When the hydrolytic cleavage of the Si–Cl bond in SiCl₃-Cl in liquid water (3 further explicit waters, in pure water, associative path) is calculated with ωB97M-V/SMD//B3LYP-D4 (remark: this method missed its lab check), the reactant-complex free energy at 25 °C, referenced to the free reactants is 26.9 kJ/mol, the free energy of the Si–O bond-forming transition state TS1 relative to the isolated reactants at 25 °C is 46.2 kJ/mol, the G(first intermediate, adduct) − G(separated reactants) at 25 °C is 18.0 kJ/mol, the ΔG‡(TS2, H transfer) measured from the separated reactants at 25 °C is 22.6 kJ/mol, the ΔG(IM2) relative to isolated reactants (adduct, T = 25 °C) is 3.4 kJ/mol and the ΔG(separated reactants → Si-Cl cleavage TS3) at 25 °C is 6.7 kJ/mol.

When the silicon nitride wet-etch step in which aqueous HF with H₃PO₄ breaks the Si-N bond of the model cluster Si(NHSiH₃)₂(OH)-NHSiH₃ (3 further explicit waters, etchant at 1 mol/L, its parts already together, associative path) is calculated with ωB97M-V/SMD//B3LYP-D4 (remark: this method missed its lab check), the reactant-complex free energy at 25 °C, referenced to the free reactants is 30.9 kJ/mol, the free energy of the Si–O bond-forming transition state TS1 relative to the isolated reactants at 25 °C is 45.4 kJ/mol, the G(first intermediate, adduct) − G(separated reactants) at 25 °C is 16.0 kJ/mol, the ΔG‡(TS2, H transfer) measured from the separated reactants at 25 °C is 31.2 kJ/mol, the ΔG(IM2) relative to isolated reactants (adduct, T = 25 °C) is 23.6 kJ/mol and the free-energy change from the separated reactants to the third transition state at 25 °C (formation of the Si-F bond and transfer of 2 H) is 33.9 kJ/mol.

When the oxidation of the germanium–hydrogen bond of GeH₃-H with H₂O₂ in aqueous medium (3 further explicit waters, etchant at 1 mol/L, one-step oxidation) is calculated with LC-ωPBE-D3(BJ)/SMD//B3LYP-D4 (remark: this method missed its lab check), the reactant-complex free energy at 25 °C, referenced to the free reactants is 26.8 kJ/mol, the Gibbs free energy of activation relative to the separated reactants at 25 °C (Ge–O and H–O forming, Ge–H and O–O breaking, 4 H transferred) is 194.5 kJ/mol and the G_rel of the product complex (25 °C, reference: infinitely separated reactants) is -342.9 kJ/mol.

We ran ωB97M-V/C-PCM//B3LYP-D4 on the wet-etch step in which F⁻(aq) cleaves the Si-Si bond of SiH₂(OH)-Si(GeH₃)₃ (cluster model of SiGe) (3 further explicit waters, etchant at 1 mol/L, associative path) (remark: this method missed its lab check) and found that its reactant-complex free energy at 25 °C, referenced to the free reactants is 31.8 kJ/mol, its free energy of the Si–F bond-forming transition state TS1 relative to the isolated reactants at 25 °C is 36.9 kJ/mol, its G(first intermediate, adduct) − G(separated reactants) at 25 °C is 25.8 kJ/mol, its relative free energy of the bond-cleaved second intermediate bearing a new group on its center (25 °C, sum of isolated reactants set to zero) is 1.0 kJ/mol, its G(TS3, H transfer) − G(isolated reactants) at 25 °C is 19.0 kJ/mol and its G_rel of the product complex (25 °C, reference: infinitely separated reactants) is -51.7 kJ/mol.

When the aqueous cleavage of the Ge-F bond of [GeF5-F]²⁻ by acid hydrolysis with H3O⁺ (3 further explicit waters, etchant at 1 mol/L, dissociative path) is calculated with PBE0-D3(BJ)/SMD//B3LYP-D4 (remark: this method missed its lab check), the reactant-complex free energy at 25 °C, referenced to the free reactants is -2.1 kJ/mol, the Gibbs energy of the first transition state relative to the separated reactants (Ge-F breaks and H transfer, 25 °C) is 57.6 kJ/mol, the ΔG of INT relative to isolated reactants at 25 °C (bond broken, vacated site empty) is 48.3 kJ/mol, the Gibbs energy of the Ge–O bond-forming transition state (TS2) at 25 °C measured from the reactants at infinite separation is 57.4 kJ/mol and the G_rel of the product complex (25 °C, reference: infinitely separated reactants) is 8.4 kJ/mol.

When OH⁻-mediated Si–Ge bond scission in the SiGe model cluster Si(GeH₃)₂(OH)-GeH₃ in water (3 further explicit waters, etchant at 1 mol/L, associative path) is calculated with ωB97M-V/C-PCM//B3LYP-D4 (remark: this method missed its lab check), the reactant-complex free energy at 25 °C, referenced to the free reactants is -17.1 kJ/mol, the free energy of the Si–O bond-forming transition state TS1 relative to the isolated reactants at 25 °C is 32.2 kJ/mol, the G(first intermediate, adduct) − G(separated reactants) at 25 °C is -5.7 kJ/mol, the G(TS2) − G(separated reactants) for the Si–Ge bond-breaking step at 25 °C is -0.8 kJ/mol, the relative free energy of the bond-cleaved second intermediate bearing a new group on its center (25 °C, sum of isolated reactants set to zero) is -36.1 kJ/mol and the G(TS3, H transfer) − G(isolated reactants) at 25 °C is -20.7 kJ/mol.

When the aqueous cleavage of the Si-N bond of Si(SiH3)(NH2)2-NHSiH3 (a cluster model of silicon-rich nitride) by F⁻ (3 further explicit waters, etchant at 1 mol/L, associative path) is calculated with DLPNO-CCSD(T)/CBS//B3LYP-D4 plus ωB97M-V/SMD solvation (remark: this method missed its lab check), the reactant-complex free energy at 25 °C, referenced to the free reactants is 28.1 kJ/mol, the free energy of the Si–F bond-forming transition state TS1 relative to the isolated reactants at 25 °C is 67.4 kJ/mol, the G(first intermediate, adduct) − G(separated reactants) at 25 °C is 39.0 kJ/mol, the ΔG(IM2) relative to isolated reactants (adduct, T = 25 °C) is 73.3 kJ/mol and the G_rel of the product complex (25 °C, reference: infinitely separated reactants) is 18.7 kJ/mol.

When the aqueous cleavage of the Si-O bond of SiH(SiH3)2-OH (a cluster model of silicon) by HF with H3O⁺ (3 further explicit waters, etchant at 1 mol/L, its parts already together, associative path) is calculated with ωB97M-V/C-PCM//B3LYP-D4 (remark: this method missed its lab check), the reactant-complex free energy at 25 °C, referenced to the free reactants is 32.8 kJ/mol, the first transition-state Gibbs energy referenced to infinitely separated reactants (silicon–fluorine bond formation and 3 hydrogen transfers, 25 °C) is 46.2 kJ/mol, the Gibbs energy of the addition intermediate at 25 °C measured from the isolated reactants is 23.9 kJ/mol and the G_rel of the product complex (25 °C, reference: infinitely separated reactants) is 2.3 kJ/mol.

When the cleavage of the Si–N bond of the silicon nitride cluster model Si(NHSiH₃)(OH)₂-NHSiH₃ by HF in aqueous solution (3 further explicit waters, etchant at 1 mol/L, associative path) is calculated with LC-ωPBE-D3(BJ)/SMD//B3LYP-D4 (remark: this method missed its lab check), the reactant-complex free energy at 25 °C, referenced to the free reactants is 28.6 kJ/mol, the free energy of the Si–F bond-forming transition state TS1 relative to the isolated reactants at 25 °C is 53.7 kJ/mol, the G(first intermediate, adduct) − G(separated reactants) at 25 °C is -10.8 kJ/mol, the ΔG(IM2) relative to isolated reactants (adduct, T = 25 °C) is -4.1 kJ/mol, the G(TS2) − G(separated reactants) for the Si–N bond-breaking step at 25 °C is 3.9 kJ/mol and the G_rel of the product complex (25 °C, reference: infinitely separated reactants) is -28.3 kJ/mol.

When the aqueous cleavage of the P-O bond of PO(OH)2-OSi(OH)3 (a cluster model of phosphosilicate glass) by F⁻ (3 further explicit waters, etchant at 1 mol/L, associative path) is calculated with ωB97M-V/C-PCM//B3LYP-D4 (remark: this method missed its lab check), the reactant-complex free energy at 25 °C, referenced to the free reactants is -42.3 kJ/mol, the Gibbs free energy of the first transition state (P-F bond formation and H transfer) relative to the separated reactants at 25 °C is 68.1 kJ/mol, the Gibbs energy of the addition intermediate at 25 °C measured from the isolated reactants is 54.8 kJ/mol, the ΔG(separated reactants → TS2) for P–O bond cleavage with transfer of hydrogen at 25 °C is 67.7 kJ/mol and the G_rel of the product complex (25 °C, reference: infinitely separated reactants) is -37.1 kJ/mol.

We ran r2SCAN-D4/SMD//B3LYP-D4 on the aqueous cleavage of the Si-N bond of Si(SiH3)(NH2)2-NHSiH3 (a cluster model of silicon-rich nitride) by water (helped by H3PO4) (3 further explicit waters, etchant at 1 mol/L, associative path) (remark: this method missed its lab check) and found that its reactant-complex free energy at 25 °C, referenced to the free reactants is -8.7 kJ/mol, its free energy of the Si–O bond-forming transition state TS1 relative to the isolated reactants at 25 °C is 24.6 kJ/mol, its G(first intermediate, adduct) − G(separated reactants) at 25 °C is -8.7 kJ/mol, its relative Gibbs energy of TS2 (2 H transfers, 25 °C, separated reactants = 0) is -12.5 kJ/mol, its ΔG(IM2) relative to isolated reactants (adduct, T = 25 °C) is -57.1 kJ/mol and its G(TS3, H transfer) − G(isolated reactants) at 25 °C is -24.3 kJ/mol.

When the aqueous oxidation of the Ge-Sn bond of GeH2(OH)-SnH3 (a cluster model of GeSn) by H2O2 (3 further explicit waters, etchant at 1 mol/L, one-step oxidation) is calculated with r2SCAN-D4/SMD//B3LYP-D4 (remark: this method missed its lab check), the reactant-complex free energy at 25 °C, referenced to the free reactants is 17.1 kJ/mol, the Gibbs energy of the transition state relative to the separated reactants (Ge-O forms, Sn-O forms, Ge-Sn breaks, O-O breaks and 2 H transfers, 25 °C) is 81.5 kJ/mol and the G_rel of the product complex (25 °C, reference: infinitely separated reactants) is -347.6 kJ/mol.

We ran ωB97M-V/SMD//B3LYP-D4 on N(CH₃)₄⁺-assisted Si–Ge cleavage by aqueous OH⁻ in the Si(GeH₃)(OH)₂-GeH₃ model of SiGe (3 further explicit waters, etchant at 1 mol/L, its parts already together, associative path) (remark: this method missed its lab check) and found that its reactant-complex free energy at 25 °C, referenced to the free reactants is -21.2 kJ/mol, its free energy of the Si–O bond-forming transition state TS1 relative to the isolated reactants at 25 °C is 29.2 kJ/mol, its G(first intermediate, adduct) − G(separated reactants) at 25 °C is -13.4 kJ/mol, its G(TS2) − G(separated reactants) for the Si–Ge bond-breaking step at 25 °C is -10.5 kJ/mol, its relative free energy of the bond-cleaved second intermediate bearing a new group on its center (25 °C, sum of isolated reactants set to zero) is -53.8 kJ/mol and its G(TS3, H transfer) − G(isolated reactants) at 25 °C is -37.4 kJ/mol.

When F⁻-induced Ge–Si bond scission in the SiGe model cluster Ge(SiH₃)F₂-SiH₃ in water (3 further explicit waters, etchant at 1 mol/L, associative path) is calculated with r2SCAN-D4/SMD//B3LYP-D4 (remark: this method missed its lab check), the reactant-complex free energy at 25 °C, referenced to the free reactants is 22.7 kJ/mol, the free energy of the Ge–F bond-forming transition state TS1 relative to the isolated reactants at 25 °C is 35.3 kJ/mol, the G(first intermediate, adduct) − G(separated reactants) at 25 °C is 4.6 kJ/mol, the Gibbs energy of the Ge–O bond-forming transition state (TS2) at 25 °C measured from the reactants at infinite separation is 57.4 kJ/mol, the ΔG(IM2) relative to isolated reactants (adduct, T = 25 °C) is 52.9 kJ/mol and the ΔG(separated reactants → Ge-Si cleavage TS3) at 25 °C is 124.8 kJ/mol.

When the aqueous oxidation of the Si-Si bond of SiH(OSiH3)(SiH3)-SiH3 (a cluster model of silicon's native oxide) by HO2⁻ (3 further explicit waters, etchant at 1 mol/L, multistep oxidation) is calculated with ωB97M-V/SMD//B3LYP-D4 (remark: this method missed its lab check), the reactant-complex free energy at 25 °C, referenced to the free reactants is 23.1 kJ/mol, the free energy of the Si–O bond-forming transition state TS1 relative to the isolated reactants at 25 °C is 27.5 kJ/mol, the Gibbs energy of the addition intermediate at 25 °C measured from the isolated reactants is -6.8 kJ/mol, the relative Gibbs energy of TS2 at 25 °C (forming Si-O, breaking Si-Si and O-O, transferring H, separated reactants = 0) is 14.6 kJ/mol and the G_rel of the product complex (25 °C, reference: infinitely separated reactants) is -533.9 kJ/mol.

We ran r2SCAN-D4/SMD//B3LYP-D4 on the aqueous oxidation of the Ge-H bond of GeH(GeH3)2-H (a cluster model of germanium) by H2O2 with HCl (3 further explicit waters, etchant at 1 mol/L, its parts already together, one-step oxidation) (remark: this method missed its lab check) and found that its reactant-complex free energy at 25 °C, referenced to the free reactants is 27.5 kJ/mol, its Gibbs free energy of the transition state (Ge–O and H–O formation, Ge–H and O–O cleavage) relative to the separated reactants at 25 °C is 74.1 kJ/mol and its G_rel of the product complex (25 °C, reference: infinitely separated reactants) is -354.1 kJ/mol.

When aqueous Si-N bond scission in Si(NH₂)₂F-NH₂ (a cluster representing silicon nitride) by HF in the presence of H₃O⁺ (3 further explicit waters, etchant at 1 mol/L, its parts already together, associative path) is calculated with r2SCAN-D4/SMD//B3LYP-D4 (remark: this method missed its lab check), the reactant-complex free energy at 25 °C, referenced to the free reactants is -20.7 kJ/mol, the first transition-state Gibbs energy referenced to infinitely separated reactants (silicon–fluorine bond formation and 3 hydrogen transfers, 25 °C) is -11.4 kJ/mol, the G(first intermediate, adduct) − G(separated reactants) at 25 °C is -111.8 kJ/mol, the ΔG(IM2) relative to isolated reactants (adduct, T = 25 °C) is -110.5 kJ/mol, the Gibbs energy of the Si–O bond-forming transition state (TS2) at 25 °C measured from the reactants at infinite separation is -81.5 kJ/mol and the Gibbs free energy of the third intermediate (adduct) relative to the separated reactants at 25 °C is -117.0 kJ/mol.

We ran LC-ωPBE-D3(BJ)/SMD//B3LYP-D4 on splitting of Si(CH₃)(OH)₂–OSiH₃ (a cluster mimicking low-k organosilica) at the Si–O bond by HCl under aqueous conditions (3 further explicit waters, etchant at 1 mol/L, its parts already together, associative path) (remark: this method missed its lab check) and found that its reactant-complex free energy at 25 °C, referenced to the free reactants is 9.6 kJ/mol, its first transition-state Gibbs energy referenced to infinitely separated reactants (silicon–chlorine bond formation and 2 hydrogen transfers, 25 °C) is 82.9 kJ/mol, its Gibbs energy of the addition intermediate at 25 °C measured from the isolated reactants is 82.8 kJ/mol and its G_rel of the product complex (25 °C, reference: infinitely separated reactants) is 50.9 kJ/mol.

When the aqueous cleavage of the Si-N bond of Si(OH)2-NH in the ring Si(OH)2NH(SiH2NH)3 (a cluster model of silicon nitride) by HF2⁻ (3 further explicit waters, etchant at 1 mol/L, associative path) is calculated with LC-ωPBE-D3(BJ)/SMD//B3LYP-D4 (remark: this method missed its lab check), the reactant-complex free energy at 25 °C, referenced to the free reactants is 19.0 kJ/mol, the free energy of the Si–F bond-forming transition state TS1 relative to the isolated reactants at 25 °C is 48.1 kJ/mol, the G(first intermediate, adduct) − G(separated reactants) at 25 °C is 35.5 kJ/mol, the relative Gibbs energy of TS2 (2 H transfers, 25 °C, separated reactants = 0) is 59.1 kJ/mol, the ΔG(IM2) relative to isolated reactants (adduct, T = 25 °C) is 16.1 kJ/mol and the Gibbs free energy of the third intermediate (adduct) relative to the separated reactants at 25 °C is 26.1 kJ/mol.

We ran LC-ωPBE-D3(BJ)/SMD//B3LYP-D4 on the aqueous cleavage of the Si-O bond of Si(OSiH3)F2-OSiH3 (a cluster model of SiO2) by H3PO4 with H3O⁺ (3 further explicit waters, etchant at 1 mol/L, its parts already together, associative path) (remark: this method missed its lab check) and found that its reactant-complex free energy at 25 °C, referenced to the free reactants is 22.9 kJ/mol, its G(first intermediate, adduct) − G(separated reactants) at 25 °C is 51.4 kJ/mol, its ΔG(IM2) relative to isolated reactants (adduct, T = 25 °C) is 41.6 kJ/mol, its Gibbs free energy of the third intermediate (adduct) relative to the separated reactants at 25 °C is 53.5 kJ/mol, its ΔG(separated reactants → Si-O cleavage TS3) at 25 °C is 61.5 kJ/mol and its G_rel of the product complex (25 °C, reference: infinitely separated reactants) is 35.0 kJ/mol.

When the aqueous cleavage of the Ge-N bond of Ge(OH)3-NHGeH3 (a cluster model of germanium oxynitride) by HF2⁻ (3 further explicit waters, etchant at 1 mol/L, associative path) is calculated with ωB97M-V/SMD//B3LYP-D4 (remark: this method missed its lab check), the reactant-complex free energy at 25 °C, referenced to the free reactants is 16.2 kJ/mol, the free energy of the Ge–F bond-forming transition state TS1 relative to the isolated reactants at 25 °C is 22.8 kJ/mol, the G(first intermediate, adduct) − G(separated reactants) at 25 °C is -23.5 kJ/mol, the Gibbs energy of the Ge–F bond-forming transition state (TS2) at 25 °C measured from the reactants at infinite separation is -1.2 kJ/mol, the ΔG(IM2) relative to isolated reactants (adduct, T = 25 °C) is -26.2 kJ/mol and the ΔG(separated reactants → Ge-N cleavage TS3) at 25 °C is 5.6 kJ/mol.

We ran DLPNO-CCSD(T)/CBS//B3LYP-D4 plus ωB97M-V/SMD solvation on the aqueous cleavage of the Si-O bond of SiH(SiH3)2-OH (a cluster model of silicon) by HF2⁻ (3 further explicit waters, etchant at 1 mol/L, associative path) (remark: this method missed its lab check) and found that its reactant-complex free energy at 25 °C, referenced to the free reactants is 25.9 kJ/mol, its first transition-state Gibbs energy referenced to infinitely separated reactants (silicon–fluorine bond formation and 2 hydrogen transfers, 25 °C) is 63.8 kJ/mol, its Gibbs energy of the addition intermediate at 25 °C measured from the isolated reactants is 42.5 kJ/mol, its G(TS2) − ΣG(isolated reactants) for Si–O bond breaking with 2 H transfers at 25 °C is 59.2 kJ/mol and its G_rel of the product complex (25 °C, reference: infinitely separated reactants) is 4.2 kJ/mol.

When Si–O bond cleavage in Si(OH)₃-OSiH₃ (a cluster model of SiO₂) by aqueous NH₂OH attacking through its O atom (3 further explicit waters, etchant at 1 mol/L, associative path) is calculated with PBE0-D3(BJ)/SMD//B3LYP-D4 (remark: this method missed its lab check), the reactant-complex free energy at 25 °C, referenced to the free reactants is 9.0 kJ/mol, the free energy of the Si–O bond-forming transition state TS1 relative to the isolated reactants at 25 °C is 47.6 kJ/mol, the G(first intermediate, adduct) − G(separated reactants) at 25 °C is 35.7 kJ/mol, the ΔG(IM2) relative to isolated reactants (adduct, T = 25 °C) is 86.4 kJ/mol and the G_rel of the product complex (25 °C, reference: infinitely separated reactants) is 36.8 kJ/mol.

We ran ωB97M-V/C-PCM//B3LYP-D4 on the aqueous cleavage of the Si-N bond of Si(OPO(OH)2)(OH)2-NHSiH3 (a cluster model of nitride in phosphoric acid) by acid hydrolysis with H3O⁺ (3 further explicit waters, etchant at 1 mol/L, associative path) (remark: this method missed its lab check) and found that its reactant-complex free energy at 25 °C, referenced to the free reactants is 11.2 kJ/mol, its free energy of the Si–O bond-forming transition state TS1 relative to the isolated reactants at 25 °C is 26.3 kJ/mol, its G(first intermediate, adduct) − G(separated reactants) at 25 °C is 4.5 kJ/mol, its ΔG‡(TS2, H transfer) measured from the separated reactants at 25 °C is 11.1 kJ/mol, its ΔG(IM2) relative to isolated reactants (adduct, T = 25 °C) is 6.8 kJ/mol and its ΔG(separated reactants → Si-N cleavage TS3) at 25 °C is 18.4 kJ/mol.

When the aqueous cleavage of the Si-O bond of Si(OH)2F-OSi(OH)3 (a cluster model of SiO2) by water (helped by NH3) (3 further explicit waters, etchant at 1 mol/L, associative path) is calculated with PBE0-D3(BJ)/SMD//B3LYP-D4 (remark: this method missed its lab check), the reactant-complex free energy at 25 °C, referenced to the free reactants is -13.4 kJ/mol, the free energy of the Si–O bond-forming transition state TS1 relative to the isolated reactants at 25 °C is 35.9 kJ/mol, the G(first intermediate, adduct) − G(separated reactants) at 25 °C is 30.6 kJ/mol, the relative Gibbs energy of TS2 (2 H transfers, 25 °C, separated reactants = 0) is 29.2 kJ/mol, the ΔG(IM2) relative to isolated reactants (adduct, T = 25 °C) is -0.3 kJ/mol and the ΔG(separated reactants → Si-O cleavage TS3) at 25 °C is 31.7 kJ/mol.

When the wet-chemical oxidation of silicon by an aqueous NH₃/H₂O₂ mixture as modeled at the Si-Si bond of the SiH(SiH₃)₂-SiH₃ cluster (3 further explicit waters, etchant at 1 mol/L, its parts already together, multistep oxidation) is calculated with PBE0-D3(BJ)/SMD//B3LYP-D4 (remark: this method missed its lab check), the reactant-complex free energy at 25 °C, referenced to the free reactants is 28.7 kJ/mol, the free energy of the Si–O bond-forming transition state TS1 relative to the isolated reactants at 25 °C is 55.0 kJ/mol, the ΔG (separated reactants → intermediate, bond uncleaved, T = 25 °C) is 45.0 kJ/mol, the relative Gibbs energy of TS2 at 25 °C (forming Si-O, breaking Si-Si and O-O, transferring H, separated reactants = 0) is 77.0 kJ/mol and the G_rel of the product complex (25 °C, reference: infinitely separated reactants) is -433.6 kJ/mol.

We ran ωB97M-V/SMD//B3LYP-D4 on the aqueous cleavage of the Si-N bond of SiF-NH at a corner of the cage Si4(NH)6, whose other corners bear H (a cluster model of silicon nitride) by acid hydrolysis with H3O⁺ (3 further explicit waters, etchant at 1 mol/L, associative path) (remark: this method missed its lab check) and found that its reactant-complex free energy at 25 °C, referenced to the free reactants is 1.4 kJ/mol, its free energy of the Si–O bond-forming transition state TS1 relative to the isolated reactants at 25 °C is 13.0 kJ/mol, its Gibbs energy of the addition intermediate at 25 °C measured from the isolated reactants is -18.3 kJ/mol, its G(TS2) − ΣG(isolated reactants) for Si–N bond breaking with 3 H transfers at 25 °C is -15.9 kJ/mol and its G_rel of the product complex (25 °C, reference: infinitely separated reactants) is -124.4 kJ/mol.

When the aqueous cleavage of the Si-H bond of Si(OH)-H on an edge of a ten-atom cage cut from silicon and capped with H, as on a (100) face (a cluster model of silicon) by HF2⁻ (3 further explicit waters, etchant at 1 mol/L, associative path) is calculated with ωB97M-V/SMD//B3LYP-D4 (remark: this method missed its lab check), the reactant-complex free energy at 25 °C, referenced to the free reactants is 18.9 kJ/mol, the first transition-state Gibbs energy referenced to infinitely separated reactants (silicon–fluorine bond formation and 2 hydrogen transfers, 25 °C) is 50.2 kJ/mol, the Gibbs energy of the addition intermediate at 25 °C measured from the isolated reactants is 34.9 kJ/mol, the Gibbs free energy of TS2 (Si–H cleavage and 2 H transfers) relative to the separated reactants at 25 °C is 75.6 kJ/mol and the G_rel of the product complex (25 °C, reference: infinitely separated reactants) is -66.8 kJ/mol.

We ran ωB97M-V/C-PCM//B3LYP-D4 on the oxidation of the silicon–hydrogen bond of Si(OH)F₂-H with H₂O₂ in aqueous medium (3 further explicit waters, etchant at 1 mol/L, multistep oxidation) (remark: this method missed its lab check) and found that its reactant-complex free energy at 25 °C, referenced to the free reactants is 18.4 kJ/mol, its Gibbs energy of the addition intermediate at 25 °C measured from the isolated reactants is 47.7 kJ/mol, its free energy of the second transition state (H–O bond forming, Si–H and O–O bonds breaking, hydrogen transfer) with respect to the isolated reactants at 25 °C is 98.4 kJ/mol and its G_rel of the product complex (25 °C, reference: infinitely separated reactants) is -437.3 kJ/mol.

We ran PBE0-D3(BJ)/SMD//B3LYP-D4 on attack by H₃PO₄(aq) on the SiON model cluster Si(NHSiH₃)(OSiH₃)(OH)-NHSiH₃ with rupture of the Si–N bond (3 further explicit waters, etchant at 1 mol/L, associative path) (remark: this method missed its lab check) and found that its reactant-complex free energy at 25 °C, referenced to the free reactants is 20.6 kJ/mol, its free energy of the Si–O bond-forming transition state TS1 relative to the isolated reactants at 25 °C is 44.9 kJ/mol, its Gibbs energy of the addition intermediate at 25 °C measured from the isolated reactants is 5.6 kJ/mol, its G(TS2) − G(separated reactants) for the Si–N bond-breaking step at 25 °C is 21.8 kJ/mol and its G_rel of the product complex (25 °C, reference: infinitely separated reactants) is -31.6 kJ/mol.

We ran ωB97M-V/SMD//B3LYP-D4 on the aqueous cleavage of the Al-O bond of [Al(H2O)5-OH2]³⁺ by water (3 further explicit waters, in pure water, water exchange) (remark: this method missed its lab check; continuum solvation is poor at so high a charge) and found that its reactant-complex free energy at 25 °C, referenced to the free reactants is -33.0 kJ/mol, its activation free energy ΔG‡ for breaking the Al-O bond at 25 °C (referenced to infinitely separated reactants) is 25.8 kJ/mol and its G_rel of the product complex (25 °C, reference: infinitely separated reactants) is -29.9 kJ/mol.

We ran r2SCAN-D4/SMD//B3LYP-D4 on the aqueous cleavage of the Ge-Si bond of Ge(OSiH3)(SiH3)2-SiH3 (a cluster model of SiGe under its native oxide) by water (3 further explicit waters, in pure water, direct path with no adduct) (remark: this method missed its lab check) and found that its reactant-complex free energy at 25 °C, referenced to the free reactants is 20.5 kJ/mol, its free energy of activation (ΔG‡) measured from the separate reactants for Ge-Si bond rupture accompanied by Ge-O bond formation and hydrogen transfer at 25 °C is 157.6 kJ/mol and its G_rel of the product complex (25 °C, reference: infinitely separated reactants) is 6.5 kJ/mol.